DFT results

Q: What does DFT (r2SCAN) give for the (110) surface of TiNb2O7 [Cm]?
A: The specific surface energy is 0.87 J/m2.

Task: estimate the DFT (r2SCAN) result for the (120) surface of GaRuO4 [P2/c].
Answer: specific surface energy 1.23 J/m2

Task: estimate the r²SCAN+rVV10 result for the (010) surface of Ga3AsTeSe2 [Cm].
Answer: specific surface energy 0.52 J/m2

Q: What does DFT (r2SCAN) give for BaO3Zn2(100) surface [Cmcm]?
A: The specific surface energy is 0.89 J/m2.

Task: estimate the r²SCAN+rVV10 result for NZn2Zr4(331) surface [Fd-3m].
Answer: specific surface energy 2.25 J/m2

Q: What does DFT (r2SCAN) give for B2La3N4(100) surface [Immm]?
A: The specific surface energy is 1.23 J/m2.

Q: What does r²SCAN+rVV10 give for ordered K1.5Na0.5Se(011) surface [Ibam]?
A: The specific surface energy is 0.38 J/m2.

Q: What does r²SCAN+rVV10 give for AsInSn2(211) surface [I-42d]?
A: The specific surface energy is 0.65 J/m2.

Q: What does r²SCAN+rVV10 give for Au3Nd3Sb4(100) surface [I-43d]?
A: The specific surface energy is 1.27 J/m2.

Task: estimate the DFT (r2SCAN) result for NiSiV6(201) surface [Pm-3].
Answer: specific surface energy 2.70 J/m2

Q: What does r²SCAN+rVV10 give for Bi2Cl3I6Rb3(01-12) surface [P-3m1] (remark: perhaps lowered by a distortion)?
A: The specific surface energy is 0.15 J/m2.

Q: What does DFT (r2SCAN) give for the (011) surface of Sr2GeS4 [P21/m]?
A: The specific surface energy is 0.32 J/m2.

Q: What does DFT (r2SCAN) give for AgCdY2(103) surface [P4/mmm]?
A: The specific surface energy is 1.17 J/m2.

Q: What does DFT (r2SCAN) give for MnN32Si15(0001) surface [R-3]?
A: The specific surface energy is 3.95 J/m2.

Q: What does DFT (r2SCAN) give for CuPSe(011) surface [Pnma]?
A: The specific surface energy is 0.35 J/m2.

Q: What does DFT (r2SCAN) give for the (101) surface of HfIrCu [Imma]?
A: The specific surface energy is 2.25 J/m2.

Task: estimate the DFT (r2SCAN) result for As2MnO2Sr2Zn2(107) surface [I4/mmm].
Answer: specific surface energy 0.84 J/m2

Task: estimate the DFT (r2SCAN) result for Ca2RhZn3(02-21) surface [R-3m].
Answer: specific surface energy 0.91 J/m2

Task: estimate the DFT (r2SCAN) result for the (102) surface of YWC2 [Pnma].
Answer: specific surface energy 1.92 J/m2

Q: What does DFT (r2SCAN) give for the (100) surface of Ba2TiSi2O8 [P4bm]?
A: The specific surface energy is 1.11 J/m2.

Q: What does DFT (r2SCAN) give for the (10-10) surface of Nb4GaGeC2 [P-6m2]?
A: The specific surface energy is 1.97 J/m2.

Task: estimate the DFT (r2SCAN) result for GdNiSb2(102) surface [P4/nmm].
Answer: specific surface energy 0.90 J/m2

Task: estimate the r²SCAN+rVV10 result for HfISe(101) surface [P42/mmc].
Answer: specific surface energy 0.51 J/m2

Q: What does DFT (r2SCAN) give for Ag16CCd8S32Si7(100) surface [Cm] (remark: may be polar)?
A: The specific surface energy is 0.32 J/m2.

Q: What does DFT (r2SCAN) give for the (0001) surface of KSnAs [P63mc] (remark: may be polar)?
A: The specific surface energy is 0.42 J/m2.

Q: What does DFT (r2SCAN) give for As4MoTa4(110) surface [I4/m]?
A: The specific surface energy is 1.01 J/m2.

Q: What does rev-vdW-DF2 give for the (102) surface of HfTe3 [P21/m] (remark: perhaps lowered by a distortion)?
A: The specific surface energy is 0.32 J/m2.

Q: What does DFT (r2SCAN) give for the (1-31) surface of Lu7Bi8AlO32 [C2] (remark: may be polar)?
A: The specific surface energy is 1.15 J/m2.

Q: What does DFT (r2SCAN) give for ordered Hf1.5Zr0.5N(20-1) surface [C2/m]?
A: The specific surface energy is 2.25 J/m2.

Q: What does r²SCAN+rVV10 give for super-Cmcm InSb(100) surface?
A: The specific surface energy is 0.50 J/m2.

Q: What does r²SCAN+rVV10 give for the (221) surface of Ca3PdN [Pm-3m]?
A: The specific surface energy is 0.96 J/m2.

Task: estimate the DFT (r2SCAN) result for the (21-30) surface of UNi2 [P63/mmc].
Answer: specific surface energy 2.02 J/m2